First-principles data

We ran PBEsol on the band of the O-H stretch of hydrogen-bonded OH bonded to Si (the lower in wavenumber of 2 such; one mode per cell) at the reacting site after the step O-H* + SiPh(OMe)3 → O-SiPh(OMe)2* + MeOH on α-cristobalite SiO2(101) with 4.9 single silanols per nm² (1.6 nm² cell) (remark: not checked against measurements; the product may have lower forms) and found that its infrared intensity (per cell, field normal to the surface) is 360 km/mol.
When the band of the rock of SiH3 bonded to Si (mixed with the motion of the slab's own bonds; 2 modes per cell) at the reacting site after the step SiH4(g) → SiH3* + H* (at two bonded surface atoms (bare Si and bare Si)) on otherwise H-covered Si(110) (1.3 nm² cell) is calculated with PBEsol (remark: not checked against measurements; the product may have lower forms; rough, from few k-points), the infrared intensity (per cell, summed over both in-plane directions) is 2.8 km/mol.